First-principles data

| compound | case | functional | remark | Fermi-level-independent charge state in the band gap of amorphous InGaZnO4 [e] |
|---|---|---|---|---|
| Sn on Ga's site near the interface of amorphous SiO2 on amorphous InGaZnO4 | 2.6 Å into the amorphous InGaZnO4 from interface 1 | DFT-HSE06 | one site in one model; shallow levels aren't counted | 1 |